DFT results

r2SCAN predicts that Ni1 Sc3 Si3 [C2/m, #12] has an rms atomic displacement of scandium per Cartesian direction at 298 K of 0.072 Å, an rms atomic displacement of nickel per Cartesian direction at 298 K of 0.083 Å and an rms atomic displacement of silicon per Cartesian direction at 298 K of 0.073 Å. r2SCAN gives Er3Al5O12 [Ia-3d] an rms atomic displacement of erbium per Cartesian direction at 298 K of 0.058 Å, an rms atomic displacement of aluminum per Cartesian direction at 298 K of 0.057 Å and an rms atomic displacement of oxygen per Cartesian direction at 298 K of 0.065 Å. r²SCAN+rVV10 predicts that Cr4 Se8 Sr1 [R-3m, #166] has an rms atomic displacement of strontium per Cartesian direction at 298 K of 0.128 Å, an rms atomic displacement of chromium per Cartesian direction at 298 K of 0.108 Å and an rms atomic displacement of selenium per Cartesian direction at 298 K of 0.107 Å. r2SCAN gives Sc2S3 [C2/m] an rms atomic displacement of scandium per Cartesian direction at 298 K of 0.086 Å and an rms atomic displacement of sulfur per Cartesian direction at 298 K of 0.084 Å. r2SCAN predicts that Cu4 Mg1 Y1 [F-43m, #216] has an rms atomic displacement of yttrium per Cartesian direction at 298 K of 0.085 Å, an rms atomic displacement of magnesium per Cartesian direction at 298 K of 0.097 Å and an rms atomic displacement of copper per Cartesian direction at 298 K of 0.088 Å. r2SCAN predicts that K1 Na1 O5 Pr1 Ta1 [P4/nmm, #129] has an rms atomic displacement of potassium per Cartesian direction at 298 K of 0.160 Å, an rms atomic displacement of sodium per Cartesian direction at 298 K of 0.095 Å, an rms atomic displacement of praseodymium per Cartesian direction at 298 K of 0.074 Å, an rms atomic displacement of tantalum per Cartesian direction at 298 K of 0.068 Å and an rms atomic displacement of oxygen per Cartesian direction at 298 K of 0.098 Å. r2SCAN gives Al1 N1 O2 Zn2 [Cmc21, #36] an rms atomic displacement of zinc per Cartesian direction at 298 K of 0.078 Å, an rms atomic displacement of aluminum per Cartesian direction at 298 K of 0.065 Å, an rms atomic displacement of oxygen per Cartesian direction at 298 K of 0.074 Å and an rms atomic displacement of nitrogen per Cartesian direction at 298 K of 0.071 Å. r2SCAN gives O10 Te2 V2 Zn1 [P-1, #2] an rms atomic displacement of zinc per Cartesian direction at 298 K of 0.091 Å, an rms atomic displacement of vanadium per Cartesian direction at 298 K of 0.074 Å, an rms atomic displacement of tellurium per Cartesian direction at 298 K of 0.076 Å and an rms atomic displacement of oxygen per Cartesian direction at 298 K of 0.091 Å. r2SCAN gives KSrAsO4·8H2O [I41md, #109] an rms atomic displacement of potassium per Cartesian direction at 298 K of 0.140 Å, an rms atomic displacement of strontium per Cartesian direction at 298 K of 0.117 Å, an rms atomic displacement of hydrogen per Cartesian direction at 298 K of 0.177 Å, an rms atomic displacement of arsenic per Cartesian direction at 298 K of 0.096 Å and an rms atomic displacement of oxygen per Cartesian direction at 298 K of 0.139 Å. r2SCAN predicts that As2 Ba1 O8 Pt1 [P-3, #147] has an rms atomic displacement of barium per Cartesian direction at 298 K of 0.105 Å, an rms atomic displacement of platinum per Cartesian direction at 298 K of 0.065 Å, an rms atomic displacement of arsenic per Cartesian direction at 298 K of 0.074 Å and an rms atomic displacement of oxygen per Cartesian direction at 298 K of 0.104 Å. r²SCAN+U predicts that Ca1 Co1 O10 Si4 [Ccce, #68] has an rms atomic displacement of calcium per Cartesian direction at 298 K of 0.095 Å, an rms atomic displacement of cobalt per Cartesian direction at 298 K of 0.087 Å, an rms atomic displacement of silicon per Cartesian direction at 298 K of 0.080 Å and an rms atomic displacement of oxygen per Cartesian direction at 298 K of 0.127 Å. r2SCAN predicts that Fe2 Mn1 Sn3 [Cmmm, #65] has an rms atomic displacement of manganese per Cartesian direction at 298 K of 0.075 Å, an rms atomic displacement of iron per Cartesian direction at 298 K of 0.075 Å and an rms atomic displacement of tin per Cartesian direction at 298 K of 0.086 Å. r2SCAN gives Ge1 Mg1 Mn1 [P4/nmm, #129] an rms atomic displacement of magnesium per Cartesian direction at 298 K of 0.104 Å, an rms atomic displacement of manganese per Cartesian direction at 298 K of 0.082 Å and an rms atomic displacement of germanium per Cartesian direction at 298 K of 0.083 Å. r2SCAN gives B4 O12 Sc3 Sr1 [R32, #155] an rms atomic displacement of strontium per Cartesian direction at 298 K of 0.097 Å, an rms atomic displacement of scandium per Cartesian direction at 298 K of 0.077 Å, an rms atomic displacement of boron per Cartesian direction at 298 K of 0.078 Å and an rms atomic displacement of oxygen per Cartesian direction at 298 K of 0.096 Å. r²SCAN+U gives Er2Mn2O7 pyrochlore an rms atomic displacement of erbium per Cartesian direction at 298 K of 0.073 Å, an rms atomic displacement of manganese per Cartesian direction at 298 K of 0.050 Å and an rms atomic displacement of oxygen per Cartesian direction at 298 K of 0.067 Å. r2SCAN gives Ho1 S3 Sc1 [Pnma, #62] an rms atomic displacement of holmium per Cartesian direction at 298 K of 0.101 Å, an rms atomic displacement of scandium per Cartesian direction at 298 K of 0.087 Å and an rms atomic displacement of sulfur per Cartesian direction at 298 K of 0.096 Å. r2SCAN gives Lu2 O5 Si1 [P21/c, #14] an rms atomic displacement of lutetium per Cartesian direction at 298 K of 0.065 Å, an rms atomic displacement of silicon per Cartesian direction at 298 K of 0.061 Å and an rms atomic displacement of oxygen per Cartesian direction at 298 K of 0.079 Å. r²SCAN+rVV10 gives I1 In1 Te1 [P21/c, #14] an rms atomic displacement of indium per Cartesian direction at 298 K of 0.161 Å, an rms atomic displacement of tellurium per Cartesian direction at 298 K of 0.154 Å and an rms atomic displacement of iodine per Cartesian direction at 298 K of 0.193 Å. r2SCAN gives B2 ScRh [Pm-3m] an rms atomic displacement of scandium per Cartesian direction at 298 K of 0.073 Å and an rms atomic displacement of rhodium per Cartesian direction at 298 K of 0.070 Å. r²SCAN+U gives Mg1 O3 V1 [Cmcm, #63] an rms atomic displacement of magnesium per Cartesian direction at 298 K of 0.081 Å, an rms atomic displacement of vanadium per Cartesian direction at 298 K of 0.073 Å and an rms atomic displacement of oxygen per Cartesian direction at 298 K of 0.103 Å. r2SCAN predicts that YZnPO [R-3m] has an rms atomic displacement of yttrium per Cartesian direction at 298 K of 0.069 Å, an rms atomic displacement of zinc per Cartesian direction at 298 K of 0.092 Å, an rms atomic displacement of phosphorus per Cartesian direction at 298 K of 0.077 Å and an rms atomic displacement of oxygen per Cartesian direction at 298 K of 0.078 Å. r²SCAN+rVV10 predicts that ordered Hg0.5Zn0.5Te [I-42d, #122] has an rms atomic displacement of mercury per Cartesian direction at 298 K of 0.173 Å, an rms atomic displacement of zinc per Cartesian direction at 298 K of 0.137 Å and an rms atomic displacement of tellurium per Cartesian direction at 298 K of 0.124 Å. r2SCAN gives As1 Be1 P1 Sn1 [I212121, #24] an rms atomic displacement of beryllium per Cartesian direction at 298 K of 0.095 Å, an rms atomic displacement of tin per Cartesian direction at 298 K of 0.084 Å, an rms atomic displacement of arsenic per Cartesian direction at 298 K of 0.082 Å and an rms atomic displacement of phosphorus per Cartesian direction at 298 K of 0.083 Å. r²SCAN+U predicts that Mg2 Mo1 O6 Ta1 [R3, #146] has an rms atomic displacement of magnesium per Cartesian direction at 298 K of 0.074 Å, an rms atomic displacement of tantalum per Cartesian direction at 298 K of 0.054 Å, an rms atomic displacement of molybdenum per Cartesian direction at 298 K of 0.054 Å and an rms atomic displacement of oxygen per Cartesian direction at 298 K of 0.073 Å.